{"compound": "EuIr3B2", "space_group": "P6/mmm", "method": "r²SCAN", "N(E) within ~0.2 eV of E_F [states/eV per atom]": 0.728, "spin polarization near the Fermi level [%]": 74.40, "maximum spin magnetic moment on a single atom [Bohr magnetons]": 6.447}
{"compound": "CaRhAl4Si2", "space_group": "P4/mmm", "method": "PBEsol", "N(E) within ~0.2 eV of E_F [states/eV per atom]": 0.195, "arithmetic mean of the Voigt and Reuss shear moduli [GPa]": 56.52, "Hill Young's modulus E_H [GPa]": 141.9, "stiffness matrix element C11 [GPa]": 161.2, "stiffness matrix element C12 [GPa]": 60.45, "stiffness matrix element C13 [GPa]": 62.03}
{"compound": "CrAu5", "space_group": "Cmmm", "system": "lattice fixed to that of WAu5", "method": "SCAN+rVV10", "N(E) within ~0.2 eV of E_F [states/eV per atom]": 0.331, "spin polarization near the Fermi level [%]": 4.95, "maximum spin magnetic moment on a single atom [Bohr magnetons]": 3.871}
{"compound": "MgTlO6Br", "space_group": "P312", "method": "WC", "N(E) within ~0.2 eV of E_F [states/eV per atom]": 0.487}
{"compound": "CuGeBi", "space_group": "P3m1", "method": "HSE06", "N(E) within ~0.2 eV of E_F [states/eV per atom]": 0.258, "mean carrier speed at the Fermi energy [10⁵ m/s]": 11.09}
{"compound": "L10 VIr", "method": "OFR2", "N(E) within ~0.2 eV of E_F [states/eV per atom]": 1.072, "mean carrier speed at the Fermi energy [10⁵ m/s]": 4.450}
{"compound": "Ta3HfC4", "space_group": "Pmmm", "method": "HSE06", "N(E) within ~0.2 eV of E_F [states/eV per atom]": 0.261, "arithmetic mean of the Voigt and Reuss shear moduli [GPa]": 237.1, "Hill Young's modulus E_H [GPa]": 571.9, "Hill-averaged Poisson ratio": 0.206, "longitudinal acoustic velocity (polycrystalline average) [km/s]": 6.737, "shear sound speed (polycrystalline) [km/s]": 4.099}
{"compound": "AuBiOTe", "space_group": "Cmme", "system": "at 3 GPa", "method": "vdW-DF3-opt1", "N(E) within ~0.2 eV of E_F [states/eV per atom]": 0.019}